Simulation summary

When the lithium cadmium chloride Li$_2$Cd$_3$Cl$_8$ (No. 12) is calculated with r2SCAN+rVV10, the net magnetization is 0.0 Bohr magnetons per atom.
When Mg$_8$Cd$_8$Te$_8$Se$_7$S (No. 1) is calculated with HSEsol, the net magnetization is 0.0 Bohr magnetons per atom.
When the europium nickel antimonide EuNi$_2$Sb$_2$ (No. 139) is calculated with r2SCAN+rVV10, the net magnetization is 0.0 Bohr magnetons per atom.
We ran DFT-r2SCAN on the Dy-Tl compound DyTl$_3$ (No. 221) (remark: 4f moments left out) and found that its net magnetization is 0.0 Bohr magnetons per atom.
When HfV3O9 (P21/c) is calculated with r2SCAN+U, the net magnetization is 0.0 Bohr magnetons per atom.
We ran DFT-r2SCAN on the Mg-Zr-Al compound MgZrAl$_2$ (No. 123) and found that its net magnetization is 0.0 Bohr magnetons per atom.
When the magnesium zirconium oxide Mg$_3$Zr$_2$O$_7$ (No. 139) is calculated with DFT-r2SCAN, the net magnetization is 0.0 Bohr magnetons per atom.
When the lanthanum gold oxide La$_4$Au$_2$O (No. 64) is calculated with DFT-r2SCAN, the net magnetization is 0.0 Bohr magnetons per atom.